Computed values

amorphous InGaZnO4 quenched at 270 K/ps, Zn atom (bonded to 3 O; to 4 O without the defect; 3.05 Å from the defect) at an O vacancy holding one H (charge +1; as H on metal; the missing O was bonded to 2 In and 2 Zn; nearest metals In at 1.9 Å, In at 2.4 Å, Zn at 2.8 Å, Zn at 2.8 Å and Zn at 3.0 Å) / r²SCAN (remark: such values missed their lab check; a learned potential made the glass) / nuclear quadrupole coupling constant C_Q of ⁶⁷Zn 55.2 MHz / EFG asymmetry parameter η 0.68